DFT results

Compound & Symmetry & System & Functional & γ_surf [J m-2] \\
\hline
KNi2P4(211) surface & I4/mmm & spin polarisation off & r²SCAN & 0.66 \\
Ti2TcPd5(112) surface & Pmmm & - & r²SCAN & 1.97 \\